* ZnMn3Te4 [#215], (100) surface plane: r²SCAN+rVV10 surface formation energy 0.48 J/m²
* Ca8Y7Bi8MoSe32 [#12]: HSEsol volume 27.9 Å³/atom
* BeGeP2 [#122], (102) surface plane: DFT-r2SCAN surface formation energy 1.18 J/m²
* YFe4Al8 [I4/mmm]: DFT-r2SCAN theoretical band-gap energy 0.00 eV
* InTaO4 [Cmmm]: DFT-r2SCAN rigidity modulus 86 GPa, modulus of elasticity in tension 226 GPa
* C6H4N2S4 [P21/c]: DFT-HSE06 theoretical band-gap energy 2.85 eV
* HfSn15H64 [#1]: DFT-HSE06 theoretical band-gap energy 4.68 eV
* Zn3BeO4 [#121]: r²SCAN+rVV10 mass per unit volume 5.44 g/cm³, energy above the convex hull of competing phases 35 meV/atom, cohesive energy Ec 4.49 eV atom⁻¹